Simulation summary

## monoclinic Sc4Ga3BN8 (space group Pm), with the lattice vectors of In4Ga3BN8
rev-vdW-DF2 results
calculated E_g: 1.42 eV

## tetragonal ordered SnS0.5Se0.5 (space group P4/mmm), -1.6% axial strain in the [100] direction
PBE results
ΔE vs. the undeformed cell: 1.259 meV atom⁻¹
uniaxial stress σ (positive in tension): -0.809 GPa

## trigonal ordered Sc0.5Ga0.5N (space group P3m1)
LAK results
atomic volume: 13.3 A^3/atom

## hexagonal AgInPCl (space group P-6m2)
SCAN results
atomic volume: 25.3 A^3/atom

## rhombohedral copper(I) gallium oxide (space group R3m), +3% biaxial strain parallel to (0001)
PBEsol results
mean Fermi velocity ⟨v_F⟩: 1.958 10⁵ m/s
ΔE vs. the undeformed cell: 16.09 meV atom⁻¹
mean in-plane stress (negative in compression): 7.527 GPa

## rhombohedral ordered Cd0.5Zn0.5O (space group R3m), +2% biaxial strain parallel to (0001)
PBE results
atomic volume: 14.9 A^3/atom

## NbMoCN (space group P3m1), +1.2% biaxial strain in the (0001) plane
AM05 results
electronic DOS in a window of about ±0.2 eV centered on the Fermi energy: 0.332 states/eV per atom
ΔE vs. the undeformed cell: 6.034 meV atom⁻¹
mean in-plane stress (negative in compression): 7.658 GPa

## orthorhombic ordered ZnSe0.6Te0.4 (space group Imm2), -1% axial strain in the [001] direction
r2SCAN results
m_e*: 0.12 m_e

## hexagonal Ca3Ag3PBi2 (space group P-6)
PBEsol results
formation enthalpy: -0.65 eV/atom

## monoclinic Ag2V9O19 (space group C2/m)
PBE+U results
atomic volume: 12.0 A^3/atom

## PbSnCl4, 2D slab, uniaxial ε = +4% along the shortest lattice translation
PBE results
conduction band minimum below the vacuum level: 4.40 eV

## orthorhombic ordered WS1.5Te0.5 (space group Imm2), -0.8% biaxial strain parallel to (010)
PBE+D3(BJ) results
atomic volume: 19.1 A^3/atom

## stannite copper manganese tin selenide
optB86b-vdW results
remark: doubtful: it includes the strain energy of another functional's geometry
formation enthalpy: -0.27 eV/atom

## ordered W0.5Mo0.5SSe, 2D slab, uniaxial ε = +0.8% along the shortest lattice translation
r2SCAN results
conduction band minimum below the vacuum level: 4.16 eV

## Ag2CoAl (space group P4/mmm)
PBEsol results
a-axis lattice constant: 3.770 Å
lattice parameter c: 4.007 Å
mass density: 8.794 g/cm^3
mean NN distance: 2.666 Å
d_min(Al–first shell): 2.666 Å
distance from Al to its farthest first-shell neighbor: 2.751 Å

## CSi2 (space group P3m1)
MACE-MPA-0 (machine-learned potential) results
formation enthalpy: 0.47 eV/atom

## orthorhombic GeSi2O6 (space group C222), -0.5% biaxial strain parallel to (001)
rigid-ion Morse (force field) results
ΔE vs. the undeformed cell: 0.304 meV atom⁻¹
mean in-plane stress (negative in compression): -0.658 GPa

## fluorite-type cobalt disilicide (space group Fm-3m)
AM05 results
electronic DOS in a window of about ±0.2 eV centered on the Fermi energy: 0.338 states/eV per atom
mean Fermi velocity ⟨v_F⟩: 7.603 10⁵ m/s

## orthorhombic Tl2InI3 (space group Cmmm)
LAK results
hole conductivity effective mass (directional harmonic mean): 0.401 m_e

## tetragonal TiTaCN (space group P4/mmm)
PBE results
mass density: 10.11 g/cm^3
mean NN distance: 2.186 Å
a-axis lattice constant: 3.092 Å
lattice parameter c: 4.379 Å
mean Ta-site bond distance (CN = 6): 2.187 Å

## tetragonal SrAl2TiO6 (space group P4/mmm)
PBEsol results
hole conductivity effective mass (directional harmonic mean): 0.618 m_e
G_H: 128.4 GPa
Hill Young's modulus E_H: 316.8 GPa
stiffness matrix element C11: 364.4 GPa
stiffness matrix element C12: 142.2 GPa

## trigonal Ge2Au2Te5 (space group P-3m1), P-3m1 ordered phase, 0% dissimilar pairs
PET-MAD-S 1.6 (machine-learned potential) results
ΔE relative to the P-3m1 ordered structure (29% unlike pairs): -0.980 meV atom⁻¹

## rock-salt magnesium sulphide (space group Fm-3m), under biaxial strain of +3% in the (001) plane, other dimensions fixed
PBE results
ΔE vs. the undeformed cell: 16.29 meV atom⁻¹
mean in-plane stress (negative in compression): 4.499 GPa

## cubic MoCo2 (space group Fd-3m)
LDA results
electronic DOS in a window of about ±0.2 eV centered on the Fermi energy: 1.806 states/eV per atom
largest local magnetic moment (spin contribution): 0.000 Bohr magnetons